Calculated properties

With r2SCAN, we obtain for orthorhombic In4S3 (Pnnm) (temperature: 600, carriers: holes, doping: 19) an AMSET hole mobility along the second-best axis at 600 K of 15 cm² V⁻¹ s⁻¹, a Fröhlich scattering fraction for holes in the impurity-free crystal at 600 K of 93 %, a hole POP scattering rate at 600 K (undoped crystal) of 193.9 per ps, a μ_h (p = 10¹⁹ cm⁻³, 600 K, AMSET) of 17 cm² V⁻¹ s⁻¹, a p-type conductivity at p = 10¹⁹ cm⁻³ and 600 K (AMSET) of 27 S/cm and a maximum p-type power factor along the best axis at 600 K from AMSET of 6.1 μW/(cm K²).

Calculations on TaRhSn (F-43m) (temperature: 600, carriers: holes, doping: 19) with r2SCAN yield an AMSET hole mobility along the second-best axis at 600 K of 14 cm² V⁻¹ s⁻¹, a Fröhlich scattering fraction for holes in the impurity-free crystal at 600 K of 83 %, a hole POP scattering rate at 600 K (undoped crystal) of 77.1 per ps, a μ_h (p = 10¹⁹ cm⁻³, 600 K, AMSET) of 12 cm² V⁻¹ s⁻¹, a p-type conductivity at p = 10¹⁹ cm⁻³ and 600 K (AMSET) of 19 S/cm and a maximum p-type power factor along the best axis at 600 K from AMSET of 84.5 μW/(cm K²).